DFT results

| crystal | symmetry | theory | bulk modulus B$_0$ [GPa] |
|---|---|---|---|
| Ga5P3As2 | R3m | GFN1-xTB (tight binding) | 64 |